rhombohedral Cs$_2$SnBr$_3$Cl$_3$ [R3m], (1,1) superlattice
functional: DFT-r2SCAN
CBM effective mass: 0.49 m_0

orthorhombic ordered In$_{0.75}$Al$_{0.25}$As$_{0.5}$P$_{0.5}$ [Pmm2], (2,2) superlattice
functional: r²SCAN+D4
CBM effective mass: 0.07 m_0

orthorhombic SnHfO$_4$ [Cmmm]
functional: DFT-PBE
CBM effective mass: 0.32 m_0

tetragonal NaLaTiSnO$_6$ [P4mm], (1,1) superlattice
functional: DFT-PBEsol
remark: doubtful
CBM effective mass: 0.66 m_0

orthorhombic ordered ZnSe$_{0.5}$Te$_{0.5}$ [Pmn2$_1$]
functional: DFT-PBEsol
CBM effective mass: 0.09 m_0

tetragonal ordered Zn$_{0.5}$Cd$_{0.5}$Te [P-4m2]
functional: BLYP
CBM effective mass: 0.07 m_0

tetragonal ordered Cs$_{0.5}$Rb$_{0.5}$Br [P4/mmm], (1,1) superlattice
functional: DFT-PBE
CBM effective mass: 0.33 m_0

trigonal ScInAlN$_3$ [P3m1]
functional: DFT-PBEsol
CBM effective mass: 0.52 m_0

trigonal Al$_3$SbAs$_2$ [P3m1]
functional: DFT-PBE
CBM effective mass: 0.09 m_0

monoclinic calcium bromide chloride [P2/m], (1,1) superlattice
functional: DFT-PBEsol
CBM effective mass: 0.64 m_0

Pb3CdSe2S2 [R3m], 2 + 2 superlattice
functional: DFT-PBEsol
CBM effective mass: 0.14 m_0

NaAgAu2O2 [Cmme], 1 + 1 superlattice
functional: DFT-PBEsol
CBM effective mass: 1.14 m_0

orthorhombic PbTiN$_2$ [Ima2]
functional: DFT-PBE
remark: doubtful: the k-points may have missed a band edge, or a crossing of bands
CBM effective mass: 0.45 m_0

K4Ag2AsP [C2/m], 2 + 2 superlattice
functional: DFT-r2SCAN
CBM effective mass: 0.41 m_0

InGa2N3 [Imm2]
functional: DFT-PBEsol
CBM effective mass: 0.07 m_0

Li2TaNbO6 [R3], 1 + 1 superlattice
functional: DFT-PBE
remark: doubtful
CBM effective mass: 1.24 m_0

monoclinic ordered Mg$_{0.25}$Cd$_{0.25}$Zn$_{0.5}$O [Pm], (1,1) superlattice
functional: DFT-PBEsol
CBM effective mass: 0.16 m_0

monoclinic ordered Mg$_{0.5}$Cd$_{0.25}$Zn$_{0.25}$Se$_{0.5}$S$_{0.5}$ [C2/m], (2,2) superlattice
functional: DFT-PBEsol
CBM effective mass: 0.26 m_0

Ge2SeS [Pmc21]
functional: rev-vdW-DF2
CBM effective mass: 0.25 m_0

tetragonal BaPbHfSnO$_6$ [P4/mmm], (2,2) superlattice
functional: DFT-r2SCAN
CBM effective mass: 0.44 m_0

Mg4SSeTe2 [P4mm]
functional: DFT-PBE
CBM effective mass: 0.27 m_0

trigonal Cs$_4$PdPtC$_4$ [P-3m1], (2,2) superlattice
functional: DFT-PBE
remark: doubtful
CBM effective mass: 0.44 m_0

rhombohedral ZnInPS [R3m]
functional: BLYP
CBM effective mass: 0.07 m_0

Ga2AlBP4 [Pm]
functional: RPBE
remark: doubtful
CBM effective mass: 0.22 m_0

tetragonal ordered ZnS$_{0.5}$Te$_{0.5}$ [P-4m2]
functional: DFT-PBEsol
CBM effective mass: 0.12 m_0

orthorhombic indium(I) bromide [Cmcm]
functional: DFT-PBE
CBM effective mass: 0.21 m_0

orthorhombic ordered AlSb$_{0.5}$As$_{0.5}$ [Pmm2], (3,3) superlattice
functional: DFT-PBE
CBM effective mass: 0.14 m_0

trigonal ordered Mo$_{0.5}$W$_{0.5}$S$_{1.5}$Se$_{0.5}$ [P3m1], (2,2) superlattice
functional: GFN1-xTB (tight binding)
CBM effective mass: 0.86 m_0

rhombohedral ScInAlGaO$_6$ [R3], (1,1) superlattice
functional: DFT-PBEsol
CBM effective mass: 0.33 m_0

orthorhombic ordered ScTa$_{0.5}$Nb$_{0.5}$O$_4$ [Pmma], (2,2) superlattice
functional: DFT-PBE
CBM effective mass: 0.96 m_0

tetragonal ordered YTa$_{0.5}$Nb$_{0.5}$O$_4$ [P-4m2], (1,1) superlattice
functional: DFT-PBE
CBM effective mass: 0.47 m_0

monoclinic ordered Sn$_{0.5}$Ge$_{0.5}$Se$_{0.5}$Te$_{0.25}$S$_{0.25}$ [Pm], (1,1) superlattice
functional: optB88-vdW
CBM effective mass: 0.26 m_0